First-principles data

formula & space group & theory & result \\
\hline
Si2H6Se & P43212 & r²SCAN+rVV10 & DOS effective mass m_d* of the conduction band 1.1 m₀; effective density of states for electrons at room temperature 2.8e+19 per cm³; ΔE to next CB 0.11 eV; hole effective mass m_p* 2.4 m₀; effective hole mass for density of states calculations 2.0 m₀; N_V (300 K) 6.9e+19 per cm³ \\
Bi2AuRb2Cs3 & R-3m & r²SCAN+rVV10 & DOS effective mass m_d* of the conduction band 0.19 m₀; effective density of states for electrons at room temperature 2e+18 per cm³; ΔE to next CB 0.87 eV; hole effective mass m_p* 1.3 m₀; effective hole mass for density of states calculations 4.5 m₀; N_V (300 K) 2.4e+20 per cm³ \\
PaKS3 & R-3 & r²SCAN+rVV10 & DOS effective mass m_d* of the conduction band 15 m₀; effective density of states for electrons at room temperature 1.4e+21 per cm³; ΔE to next CB 0.00 eV; hole effective mass m_p* 2.1 m₀; effective hole mass for density of states calculations 2.4 m₀; N_V (300 K) 9.6e+19 per cm³ \\
VZnAs2O7 & P2_1/c & r²SCAN+U & DOS effective mass m_d* of the conduction band 6.9 m₀; effective density of states for electrons at room temperature 4.5e+20 per cm³; energy separation to the next conduction band of the same spin 0.00 eV; energy offset to the CBM of the other spin channel 0.59 eV; hole effective mass m_p* 10 m₀; effective hole mass for density of states calculations 8.5 m₀ \\
perovskite calcium tin oxide & - & r2SCAN & DOS effective mass m_d* of the conduction band 0.41 m₀; effective density of states for electrons at room temperature 6.7e+18 per cm³; ΔE to next CB 2.49 eV; hole effective mass m_p* 3.9 m₀; effective hole mass for density of states calculations 6.4 m₀; N_V (300 K) 4.1e+20 per cm³ \\
lithium niobate-type magnesium metatitanate & - & r2SCAN & DOS effective mass m_d* of the conduction band 12 m₀; effective density of states for electrons at room temperature 1e+21 per cm³; ΔE to next CB 0.00 eV; hole effective mass m_p* 2.4 m₀; effective hole mass for density of states calculations 5.6 m₀; N_V (300 K) 3.3e+20 per cm³ \\
tin tetrafluoride (SnF4) & I4/mmm & r²SCAN+rVV10 & DOS effective mass m_d* of the conduction band 0.57 m₀; effective density of states for electrons at room temperature 1.1e+19 per cm³; hole effective mass m_p* 3.8 m₀; effective hole mass for density of states calculations 8.8 m₀; N_V (300 K) 6.5e+20 per cm³; valence-band separation E_v1 − E_v2 0.00 eV \\
OsCuCl6 & C2/m & r²SCAN+rVV10 & DOS effective mass m_d* of the conduction band 6.7 m₀; effective density of states for electrons at room temperature 4.3e+20 per cm³; energy separation to the next conduction band of the same spin 0.61 eV; hole effective mass m_p* 2.5 m₀; effective hole mass for density of states calculations 8.4 m₀; N_V (300 K) 6.2e+20 per cm³ \\
high-pressure rhombohedral Berthollet's salt & - & r2SCAN & DOS effective mass m_d* of the conduction band 2.0 m₀; effective density of states for electrons at room temperature 7.3e+19 per cm³; ΔE to next CB 0.00 eV; hole effective mass m_p* 2.9 m₀; effective hole mass for density of states calculations 3.0 m₀; N_V (300 K) 1.3e+20 per cm³ \\
C12H11NO6 & P-1 & r²SCAN+rVV10 & DOS effective mass m_d* of the conduction band 8.0 m₀; effective density of states for electrons at room temperature 5.7e+20 per cm³; ΔE to next CB 0.03 eV; hole effective mass m_p* 13 m₀; effective hole mass for density of states calculations 10 m₀; N_V (300 K) 8e+20 per cm³ \\
HgH2SeBr2 & Cmc21 & r²SCAN+rVV10 & DOS effective mass m_d* of the conduction band 0.38 m₀; effective density of states for electrons at room temperature 5.9e+18 per cm³; ΔE to next CB 0.40 eV; hole effective mass m_p* 2.3 m₀; effective hole mass for density of states calculations 3.6 m₀; N_V (300 K) 1.7e+20 per cm³ \\
Cr2AcKO8 & P-3m1 & r2SCAN & DOS effective mass m_d* of the conduction band 8.3 m₀; effective density of states for electrons at room temperature 6e+20 per cm³; ΔE to next CB 0.00 eV; hole effective mass m_p* 4.6 m₀; effective hole mass for density of states calculations 12 m₀; N_V (300 K) 1.1e+21 per cm³ \\
CuBe2Cl6 & C2/c & r²SCAN+rVV10 & DOS effective mass m_d* of the conduction band 9.1 m₀; effective density of states for electrons at room temperature 6.9e+20 per cm³; energy separation to the next conduction band of the same spin 0.00 eV; hole effective mass m_p* 8.6 m₀; effective hole mass for density of states calculations 10 m₀; N_V (300 K) 8.2e+20 per cm³ \\
PdFe2MgO6 & R3 & r²SCAN+U & DOS effective mass m_d* of the conduction band 10 m₀; effective density of states for electrons at room temperature 8.3e+20 per cm³; energy separation to the next conduction band of the same spin 0.03 eV; hole effective mass m_p* 22 m₀; effective hole mass for density of states calculations 27 m₀; N_V (300 K) 3.5e+21 per cm³ \\
FeSr2O3Br & P4/nmm & r²SCAN+U+rVV10 & DOS effective mass m_d* of the conduction band 18 m₀; effective density of states for electrons at room temperature 1.9e+21 per cm³; energy separation to the next conduction band of the same spin 0.00 eV; hole effective mass m_p* 1.2 m₀; effective hole mass for density of states calculations 4.0 m₀; N_V (300 K) 2e+20 per cm³ \\
indium(II) sulfide (InS) & R3m & r²SCAN+rVV10 & DOS effective mass m_d* of the conduction band 0.18 m₀; effective density of states for electrons at room temperature 1.9e+18 per cm³; ΔE to next CB 1.72 eV; hole effective mass m_p* 0.42 m₀; effective hole mass for density of states calculations 0.87 m₀; N_V (300 K) 2e+19 per cm³ \\